Simulation summary

We ran r2SCAN+U on SrCa2Cr2O7 (space group Cmcm) and found that its formation energy from the elements is -2.75 eV atom⁻¹.
We ran r2SCAN+U+rVV10 on Ga2TiO4Se (space group I222) and found that its largest atom-resolved magnetic moment is 0.64 μB, its magnetization is 0.00 T and its energy advantage of parallel spin alignment over the best alternative arrangement is -9 meV per magnetic atom.